DFT results

[HISS] HfCo6Zn5, (010) film, about 12 Å thick ({110} on the underlying cubic axes), with Li for the outermost Zn (remark: doubtful): work function = 3.0 eV
[HLE16] ordered Mg0.8Cd0.2Te [R3m, #160]: hole mass (harmonic mean over directions) = 0.615 m_e
[optPBE-vdW] Cs2GeF2Cl4(100) slab [I4/mmm, #139], thickness t = 14.0 Å: calculated smallest direct gap = 3.131 eV
[r2SCAN+SOC] Pt8Pd(110) slab [I4/mmm, #139], thickness t = 5.9 Å: density of states within about 0.2 eV of the Fermi level = 1.672 states/eV per atom
[RPA@r2SCAN] Nb4Co3 [P6/mmm, #191]: formation energy = -0.1 eV per atom
[r2SCAN+SOC] Nb4V2CN5 [P3m1, #156], substitutional P on the N site (P_N) (site 4 of 5), on 1 of 20 sublattice sites: density of states within about 0.4 eV of the Fermi level = 0.358 states/eV per atom
[DFT-PBEsol] NiCu5(010) slab [Amm2, #38], thickness t = 7.5 Å: work function = 4.5 eV
[DFT-r2SCAN] η-manganese(II) nitride(101) slab, thickness t = 8.2 Å (remark: not the ground state): net magnetic moment = 2.1 μB per atom
[DFT-HSE06] ordered NbAs0.375P0.625 [Cmm2, #35], neutral missing P atom (v_P) (site 2 of 3), 32-atom host supercell, chemical potentials taken from the elemental phases (remark: doubtful: it includes the strain energy of another functional's geometry): formation energy = 4.8 eV
[GAM] NbCo [Pnma], (001) surface, 7.5 Å film (remark: doubtful: it includes the strain energy of another functional's geometry): surface energy = 2.7 J/m²
[DFT-r2SCAN] Nb5Si3 (pentaniobium trisilicide) [Fmmm, #69], substitutional vanadium on the Si site (10-fold site), on 1 of 12 sublattice sites: density of states within about 0.4 eV of the Fermi level = 0.447 states/eV per atom
[DFT-HSE06] MgSc3In2(110) slab [P4/mmm, #123], thickness t = 10.0 Å: density of states within about 0.2 eV of the Fermi level = 0.616 states/eV per atom
[MACE-MPA-0 (machine-learned potential)] Ti6TlSnC2 [Fm-3m, #225]: shear modulus (Hill average) = 76.78 GPa, Young's modulus (Hill average) = 192.8 GPa, highest zone-centre vibration of the computed cell = 504.6 cm⁻¹, energy of mixing from Ti3SnC and Ti3TlC in the Pm-3m structure = -9.338 meV/atom, Poisson's ratio (Hill average) = 0.256, longitudinal speed of sound in a polycrystal = 5.779 km/s
[DFT-r2SCAN] MoRuGe4 [P21/m], (010) surface, 3.5 Å film: work function = 4.7 eV
[DFT-PBEsol] YbCd2 [P63/mmc], (10-10) surface, 5.1 Å film: work function = 3.2 eV
[DFT (LDA)] Ba2PdSe(11-20) slab [R-3m, #166], thickness t = 9.1 Å: ionization potential = 3.6 eV
[DFT-r2SCAN] Sc3Se [Pnma, #62], substitutional In on the Sc site (In_Sc) (14-fold site), on 1 of 24 sublattice sites: lattice constant a = 6.560 Å, lattice constant b = 8.739 Å, lattice constant c = 6.065 Å, mean distance from the doped site to its 2 nearest neighbours = 2.969 Å, change in volume per atom = -0.304 %
[DFT-HSE06] Ba2NiGe [R3m, #160]: density of states within about 0.4 eV of the Fermi level = 0.564 states/eV per atom
[mBEEF] Pb8Sn4S9BrSe2 [Cm, #8], near configuration (remark: doubtful: it includes the strain energy of another functional's geometry): interaction energy of the pair (negative for attraction) = 0.327 eV
[r2SCAN+D3(BJ)] Sc2BiSbTe6 [Cm, #8], isolated sheet, layer number N = 1 (remark: doubtful): electron affinity = 4.4 eV
[SG4] Ba3SrPt3(11-20) slab [R-3, #148], thickness t = 9.3 Å: calculated band gap = 0.0 eV
[optB88-vdW] ScAu, (110)-cut slab, ≈14-Å-thick layer: density of states within about 0.2 eV of the Fermi level = 0.896 states/eV per atom
[DFT-HSE06] TbH2O2Cl(010) slab [P21/m, #11], thickness t = 3.6 Å (remark: not the ground state; doubtful: the cells may differ in a second way, such as a distortion that only some of them made, so their differences needn't come from the stated change): ionization potential = 7.2 eV
[DFT-r2SCAN] ScPdCu [Cmcm, #63], neutral missing Pd atom (v_Pd), supercell of 36 atoms: mean outward shift of the defect site's first shell of neighbours = -0.023 Å, largest shift of a host atom = 0.205 Å
[rev-vdW-DF2] HfZrNb2Si2 [I4mm] (remark: doubtful: it includes the strain energy of another functional's geometry): formation energy = -0.7 eV per atom
[DFT (LDA)] SrPtTeO6 [P312, #149], neutral interstitial Xe atom (Xe_i), 27-atom host supercell, chemical potentials taken from the elemental phases (remark: doubtful: it includes the strain energy of another functional's geometry): formation energy = 4.5 eV
[PET-OMat-S (machine-learned potential)] LaRhBN [P4/nmm, #129], substitutional Gd on the La site (Gd_La), on 1 of 8 sublattice sites: substitution energy = 0.0 eV
[DFT-r2SCAN] Sc4PS4 [I4/m, #87], neutral missing P atom (v_P), supercell of 36 atoms: mean outward shift of the defect site's first shell of neighbours = 0.339 Å, largest shift of a host atom = 0.343 Å
[DFT-PBEsol] L12 TiIr3(311) slab, thickness t = 4.6 Å: work function = 4.6 eV
[HISS] WC-type niobium mononitride [P-6m2, #187]: density of states within about 0.4 eV of the Fermi level = 0.032 states/eV per atom
[SevenNet-0 (machine-learned potential)] MgLa2NbO6 [R-3]: formation energy = -3.0 eV per atom
[DFT-PBEsol] MgRuRhSi [F-43m], Ge substituting for Si, 1 in 8: density of states within about 0.4 eV of the Fermi level = 0.390 states/eV per atom